Computed values

Compound; Method; Remark; C-O distance in the transition state (breaking bond) [Å]; Magnitude of the transition state's imaginary frequency (rigid slab) [cm-1]; Net Bader charge on the adsorbate in the transition state [e]; Zero-point correction to the forward barrier [eV]
CH2C(C)O* → CH2CC* + O* on Al/Cu-terminated η2-CuAl(001) (axes b < c < a); rev-vdW-DF2; the surface itself rearranges; 1.86; 380; -2.93; -0.08